Simulation summary

We ran r2SCAN+rVV10 on BaAg5 (10-10) deposited on TiW (100) [bcc (100)] and found that its work of separation (WoS) is 2.63 J/m², its d_min (film–substrate) is 2.63 angstrom and its contact potential V_c is 0.31 eV.
We ran r2SCAN+rVV10 on TiH2 (101) deposited on hexagonal NbN (10-11) and found that its work of separation (WoS) is 3.20 J/m², its d_min (film–substrate) is 1.89 angstrom and its contact potential V_c is 0.45 eV.